Simulation summary

Within LC-ωPBE-D3(BJ)/SMD//B3LYP-D4, the Si(NH2)3-NHSiH3 + 2 HF reaction in water (Si–N cleavage, silicon nitride cluster model) (with 3 extra water molecules treated explicitly, 1 mol L⁻¹ preassembled etchant, via an associative pathway) (remark: this method missed its lab check) is found to have a relative free energy ΔG of the adduct INT3 at 25 °C with the separated reactants as reference of -97.2 kJ/mol, a Gibbs free energy of the fourth intermediate (adduct) relative to the separated reactants at 25 °C of -60.2 kJ/mol, a ΔG(TS5) vs. separated reactants (H transfer, 25 °C) of -53.8 kJ/mol, a G_rel of the 5th intermediate (adduct, T = 25 °C, referenced to separated reactants) of -57.9 kJ/mol, a G(TS6, Si-N breaking) − G(separated reactants) at 25 °C of -46.8 kJ/mol and a relative free energy of the product complex (PC) at 25 °C, with the sum of the isolated reactants set to zero of -104.9 kJ/mol. Within PBEsol, rock salt-type AlN:Mg,Zr (16.7% Mg, 16.7% Zr, relative to all cations) (zero pressure, one Al32Mg8Zr8N48 SQS) (remark: the same calculation in r2SCAN+rVV10 missed its lab check) is found to have an energy relative to the wurtzite phase of 61.5 meV per formula unit. Within ωB97M-V//ωB97X-D3(BJ), the gas-phase dissociation InMe2(iBu)⁻ → InMe2⁻ + iBu (remark: not checked against measurements) is found to have a dissociation energy D_0 of 1.65 eV. Interstitial H in tetragonal SrTiO3 (space group I4/mcm) (charge +1, atom: O with 1 H at 0.97 Å, 2 Ti at 2.11 Å and 4 Sr at 2.65 to 3.03 Å, 1.0 Å from the defect) was studied in r2SCAN, where its ground-state partial charge on oxygen from Bader analysis equals -1.36 e and its change in O Bader charge relative to the perfect crystal equals -0.05 e. Within optB88-vdW//PBE0-D3(BJ), the gas-phase reaction BH2N(CH3)2 → BN(CH3)2 + H2 (remark: not checked against measurements) is found to have a reaction enthalpy ΔrH at T = 298 K of 302.4 kJ/mol. Within r2SCAN, SrAg5 (space group P6/mmm) (after r2SCAN structural relaxation) is found to have an average Fermi velocity of 10.2 ×10⁵ m/s. Within transition-state theory on CCSD(T)//PBE0-D3(BJ), the gas-phase reaction SiH3(NHMe) → SiH2 + MeNH2 (remark: not checked against measurements) is found to have a log10 k∞ (s⁻¹) at 200 °C of -19.2, a log10 k∞ (s⁻¹) at 300 °C of -13.6 and a log10 k∞ (s⁻¹) at 400 °C of -9.6. A Zr atom (bonded to 4 Cl, and to F of the surface) of intact adsorbed ZrCl4 on (101)-oriented α-cristobalite SiO2 with 4.9 × 10¹⁴ surface F atoms/cm² (adsorbed at a surface density of 0.61 × 10¹⁴ per cm²) was studied in HSE06 ΔSCF on r²SCAN+rVV10 geometries (remark: not checked against measurements; less sure for a transition metal in a compound), where its Zr 3d5/2 binding energy shift relative to Zr bonded to 4 Cl in gas-phase ZrCl4 equals -0.58 eV. A Cd dopant on an Al site in sapphire (aluminum(III) oxide) (in the q = -1 charge state) was studied in r2SCAN, where its Cd self-force constant along the softest principal axis equals 12.0 eV/Å², its intermediate principal on-site spring constant k_mid of cadmium equals 25.4 eV/Å² and its on-site force constant of Cd along the stiffest direction equals 25.4 eV/Å². Within scalar-relativistic CCSD(T), an isolated Kr⁰–Tc⁰ atom pair (lowest state found, E(AB) − E(A) − E(B)) (remark: not checked against measurements) is found to have an interaction energy at a separation of 0.45 Å of 3262.5 eV, an interaction energy at a separation of 0.5 Å of 2324.5 eV, an interaction energy at a separation of 0.6 Å of 1264.4 eV, an interaction energy at a separation of 0.7 Å of 753.0 eV, an interaction energy at a separation of 0.8 Å of 472.6 eV and an interaction energy at a separation of 0.9 Å of 302.3 eV. An O interstitial next to a monovacancy in diamond cubic elemental silicon (space group Fd-3m) (M_tot = 1 μ_B at q = +1, M_tot = 0 μ_B at q = 0) was studied in r2SCAN (remark: a lower electronic state was found; one charge would lose its carrier to a band; such barriers missed their lab check, and real ones can be far lower), where its Eb,p (classical, CC diagram, q = 0 before capture) equals 0.14 eV. the gas-phase ion-pair formation e⁻ + Co(CO)(NO)(SMe2) → Co(NO)(SMe2)⁻ + CO⁺ + e⁻ was studied in B2GP-PLYP-D3(BJ)//ωB97X-D3(BJ) (remark: not checked against measurements), where its thermodynamic threshold (T = 0 K) equals 15.73 eV. Within r²SCAN+rVV10//rev-vdW-DF2, the reaction Rh(cod)* → Rh(cyclo[CH2CH2CHCHCH2CHCHCH])* + H* on Rh(111) (cod: 1,5-cyclooctadiene) (remark: this method puts whole depositions too far uphill; the slab's lower magnetic state isn't used) is found to have a reaction energy at infinite separation of the adsorbed species of 0.09 eV. Within PBE0-D3(BJ)//ωB97X-D3(BJ), the gas-phase dissociative ionization e⁻ + WO2(NMe2) → WO(NMe2) + O⁺ + 2 e⁻ (remark: not checked against measurements) is found to have a thermodynamic threshold (T = 0 K) of 21.18 eV. Within rev-vdW-DF2, the reaction C2H4* → 2 CH2* on Mo/N-terminated β-Mo2N(001) (remark: this method missed its lab check) is found to have an activation energy from the adsorbed reactant of 1.55 eV and a transition-state energy relative to the gas-phase reactant of 0.03 eV. a 6-atom Mo cluster on bare Si0.5Ge0.5(100), with buckled dimers (p(2×2)) (most stable configuration found, no reaction with the surface) was studied in PBEsol (remark: the same calculation in r2SCAN+rVV10 missed its lab check; may include a change of the surface itself; an atom lies within the surface; a larger cell may hold a lower, longer shape; rests on an intact structure that is metastable against reacting with the surface), where its formation energy per atom relative to the bulk metal equals 1.38 eV, its binding energy per atom relative to free atoms (positive = bound) equals 5.74 eV and its splitting energy into 3-atom + 3-atom adsorbed clusters equals 0.76 eV.